Calculated properties

HSE06 ΔSCF on r2SCAN geometries run on a-In–Ga–Zn–O with cation ratio In:Ga:Zn = 1:2:1, O atom (neighbours Zn at 1.87 Å (which has 3 O), Ga at 1.88 Å (5 O), Zn at 2.09 Å (4 O), In at 2.36 Å (6 O); 2.41 Å from the defect) at an O vacancy (charge +2; the missing O was bonded to 1 Ga and 3 Zn; nearest metals Zn at 2.2 Å, Zn at 2.4 Å, Ga at 2.7 Å, Zn at 2.9 Å and In at 3.5 Å) (remark: not checked against measurements; a learned potential made the glass; without the cell's charged background, about 0.2 eV higher per unit of positive charge) finished: core-level O 1s binding-energy shift (relative to its element's mean in the defect-free film) = -0.16 eV
rev-vdW-DF2 run on cyclo[CH₂CH₂CHCHCH](ads) on Pt(111) finished: net Bader charge on the adsorbate = 0.13 e, work function change on adsorption (one adsorbate per 1.29 nm²) = -0.84 eV, highest harmonic wavenumber of the adsorbate = 3006 cm-1
harmonic transition-state theory on RPBE//rev-vdW-DF2 run on reaction P2* → 2 P* on Ni-terminated δ-Ni2Si(100) (axes b < a < c) (remark: the saddle has no imaginary mode on a rigid slab; the barrier may be too low, as DFT didn't follow the whole path) finished: log10 of the forward rate constant in s⁻¹ (200 °C) = 11.3, log10 of the forward rate constant in s⁻¹ (300 °C) = 11.6, log10 of the forward rate constant in s⁻¹ (400 °C) = 11.8
RPBE//rev-vdW-DF2 run on an adlayer of atomic Co on Co(0001), 0.85 nm² cell (remark: not checked against measurements) finished: mean formation energy per adsorbate (1.2 per nm², against Co(s)) = 0.94 eV, mean formation energy per adsorbate (18.8 per nm², against Co(s)) = 0.02 eV
scalar-relativistic MP2 run on nitrogen–gold neutral-atom pair in isolation, lowest electronic state found, relative to the separated-atom limit (remark: not checked against measurements) finished: interaction energy (0.5 Å apart) = 858.5 eV, interaction energy (0.6 Å apart) = 473.0 eV, interaction energy (0.7 Å apart) = 265.1 eV, interaction energy (0.8 Å apart) = 152.3 eV, interaction energy (0.9 Å apart) = 89.32 eV, interaction energy (1 Å apart) = 52.65 eV
r²SCAN run on Cl substituting for Si at the metastable form of the coincidence interface of Si-terminated NiSi2(111) with O-terminated α-quartz SiO2(0001), Γ = 1/0.88 atoms/nm², 7:4 interface supercell, twisted by 19.1°, SiO₂ lattice strained 2.4% and 2.4% (remark: not checked against measurements; an idealized interface, with no sites tried inside the SiO2; the partner has distorted; the clean interface may be only metastable; the solute relaxes over 1 Å off that site) finished: segregation energy from a substitutional site in bulk NiSi2 (negative if bound) (most stable site) = -3.60 eV
PBEsol ΔSCF on r2SCAN geometries run on TiN(001)/a-ZrO₂/TiN(001) stack, mean line of the regular O atoms 3 to 5.5 Å from the metal in the amorphous ZrO2 in a stack (remark: one small model of the interface; the stack has a lower, rebuilt form; the oxide's binding energies are probably too high) finished: core-level O 1s binding energy (from the Fermi level, calibrated to one measured line) = 530.88 eV
rev-vdW-DF2//r2SCAN+rVV10 run on acetone adsorbed on bare Ge(100), with buckled dimers (p(2×2)), intact molecule, surface coverage 0.78 nm^-2 (remark: the same calculation in r2SCAN+rVV10 missed its lab check) finished: adsorption energy (negative if bound) = -0.74 eV